Compound & Case & Functional & Remark & Result \\
\hline
surface decomposition of CH$_4$* to CH$_3$* + H* on the Si termination of CoSi$_2$(111) & - & RPBE//rev-vdW-DF2 & not checked against measurements & reaction energy relative to isolated adsorbed species, without coadsorbate interactions 0.15 eV \\
an adlayer of SiCl on W(110) & 1.14 nm² cell & rev-vdW-DF2 & at best metastable in rev-vdW-DF2; a forced packing, past saturation; lies above a mixture of thinner and denser layers in rev-vdW-DF2 & work function of the adsorbate-covered surface at 11.4 per nm² 4.80 eV; mean Bader charge per adsorbate at 11.4 per nm² -0.12 e; work function of the adsorbate-covered surface at 13.2 per nm² 4.58 eV; mean Bader charge per adsorbate at 13.2 per nm² -0.12 e \\
the third intermediate in the aqueous cleavage of the Si-N bond of Si(NH2)2-NH in the ring Si(NH2)2NH(SiH2NH)3 (a cluster model of silicon nitride) by HF & 3 further explicit waters, etchant at 1 mol/L, associative path; at this point: adduct & B3LYP-D4/C-PCM & - & Si–N distance to the leaving group 2.102 Å; interatomic distance between Si and F in the new bond 1.717 Å; angle between the newly bound group and the leaving group at the reaction center 175 deg \\
vacancy–impurity complex Ge_B–V_N in 2D h-BN (free-standing monolayer) & - & dielectric-dependent range-separated hybrid r2SCAN & the conduction band edge is a weakly bound state; a charge is only barely stable; such values missed their lab check & double donor level (2+/1+) below E$_c$ 7.66 eV \\
clean TiN(100) slab versus an a-Si$_3$N$_4$ slab with mixed termination (4.3 NH$_2$ + 4.3 NH per nm²) & initial uptake of tricarbonyl(2,3-dimethylbutadiene)ruthenium after the inhibitor bis(dimethylamino)dimethylsilane (100 Pa; a layer with a one-molecule gap in each cell wherever it stays), precursor at 10 Pa & transition-state theory on optB88-vdW//r2SCAN+rVV10 (no better than guessing on published processes) & r2SCAN+rVV10 missed its lab check on sticking probabilities; first steps on ideal surfaces, not a film's selectivity; one patch of a glass that a learned potential made; the limits are for a further step that takes 1 s or no time; the slab has a lower form; this approach missed its lab check on selectivity; uptake on TiN(100) is rough & lower bound on log₁₀(r_TiN(100)/r_Si$_3$N$_4$) at 150 °C -9.9; upper limit of log10 of the uptake rate on TiN(100) over that on Si$_3$N$_4$ at 150 °C 14.2 \\
gaseous GaMe2Br & name: bromodimethylgallium & binary-encounter-Bethe (BEB) theory on Hartree-Fock orbitals with an ωB97M-V threshold & not checked against measurements & ionization rate constant K$_{iz}$ for Maxwellian electrons at T$_e$ = 2 eV 3.4e-16 m³/s; ionization rate constant K$_{iz}$ for Maxwellian electrons at T$_e$ = 3 eV 2.9e-15 m³/s; ionization rate constant K$_{iz}$ for Maxwellian electrons at T$_e$ = 5 eV 1.9e-14 m³/s; ionization rate constant K$_{iz}$ for Maxwellian electrons at T$_e$ = 10 eV 9.4e-14 m³/s \\
fluorinated β-Ga$_2$O$_3$(010) with 11.6 F/nm² & ligand transfer F* + HI → I* + HF, which hands I to a top Ga atom (originally bonded to 3 F and 2 O), 1.37 nm² cell & r2SCAN+rVV10 & this method missed its lab check on barriers; a higher saddle may lie on the way; the saddle covers only a later part of the step; the saddle covers only part of the step; the saddle may be that of another motion; the surface is metastable, as it has a lower form & reverse barrier from the adsorbed products 0.51 eV \\
gas-phase dissociative ionization e⁻ + VO(OiPr)3 → V(OiPr)3 + O⁺ + 2 e⁻ & - & r2SCAN-D4//ωB97X-D3(BJ) & not checked against measurements & thermochemical threshold E$_{th}$(0 K) 20.53 eV \\
amorphous In-Ga mixed oxide with a molar In-to-Ga ratio of 1:1 & O atom (bonded to 2 In and 1 Ga; 2.63 Å from the defect) at an O vacancy (charge 0; the missing O was bonded to 1 In and 2 Ga; nearest metals Ga at 1.6 Å, In at 2.2 Å, Ga at 3.1 Å, Ga at 3.7 Å and In at 3.8 Å) & LAK on r2SCAN geometries & such values missed their lab check; a learned potential made the glass; the sign means little, as η is near 1 & ¹⁷O quadrupole coupling C_Q (eQV_zz/h) 4.26 MHz \\
amorphous InGaZnO4 with 6.9 OH per nm² & reaction O-[C3H9Si]* + Hf(NMe2)4 → O-Hf(NMe2)3* + [C3H9Si]NMe2 (Hf(NMe2)4 = tetrakis(dimethylamido)hafnium) at a full inhibitor layer of (dimethylamino)trimethylsilane (bound by SiMe3(NMe2) + H* → SiC3H9* + C2H7N; 3.4 per nm²), 1.16 nm² cell & rev-vdW-DF2//r2SCAN+rVV10 & not checked against measurements; from a constrained structure, not a true saddle; one patch of a glass that a learned potential made; the slab has a lower form & apparent activation energy relative to the separated reactants 2.20 eV; barrier height measured from the adsorbed state 2.76 eV \\
Co(acac)2 adsorbed on Al/Co-terminated CoAl(110) precovered with 5.0 CH3 per nm² & 1.6 nm² cell, acac: acetylacetonate & optB88-vdW//rev-vdW-DF2 & the same calculation in rev-vdW-DF2 missed its lab check on clean surfaces; it binds differently on the clean surface & coverage-induced change in adsorption energy from the clean surface (positive if weaker) 1.22 eV \\
the gas-phase dissociative ionization e⁻ + RhCp(CO)(SMe2) → RhCp(SMe2) + CO⁺ + 2 e⁻ & - & r2SCAN-D4//ωB97X-D3(BJ) & not checked against measurements; a ground state's spin is unsure & thermochemical threshold E$_{th}$(0 K) 16.51 eV \\